Simulation summary

We ran r2SCAN+rVV10 on PbGe5Se8 [C2/m] (on the lattice of Sn5PbSe8) and found that its mean distance to the nearest neighbour is 2.631 Å and its mean distance from the Ge site to its 6 nearest neighbours is 2.830 Å.
We ran DFT-r2SCAN on W3Mo3Ni2 [P4mm] (+4.5% shear strain between [001] and [110]) and found that its mean distance to the nearest neighbour is 2.676 Å, its shortest distance from Ni to its first shell of neighbours is 2.673 Å and its longest distance from Ni to its first shell of neighbours is 2.791 Å.
When U2N2Te [I4/mmm, No. 139] (+1.8% shear strain between [100] and [001]) is calculated with DFT-PBEsol, the mean distance to the nearest neighbour is 2.443 Å, the shortest distance from U to its first shell of neighbours is 2.228 Å and the longest distance from U to its first shell of neighbours is 2.231 Å.
We ran r2SCAN+D3(BJ) on NbMoS4 [R3m, No. 160] (+3% shear strain between [11-20] and [1-100]) and found that its mean distance to the nearest neighbour is 2.424 Å, its shortest distance from Mo to its first shell of neighbours is 2.405 Å and its longest distance from Mo to its first shell of neighbours is 2.432 Å.